Computed values

[r2SCAN] scandium trialuminide (Pm-3m), L1₂, sheared along [-1-12] on (111), normal and other shear stresses relaxed (remark: past the first instability in r2SCAN): strain normal to the plane (at 21% shear strain) = 5.2 %, strain normal to the plane (at 24.5% shear strain) = 6.4 %, strain normal to the plane (at 28% shear strain) = 7.7 %, strain normal to the plane (at 31.5% shear strain) = 9.0 %, strain normal to the plane (at 35% shear strain) = 10.5 %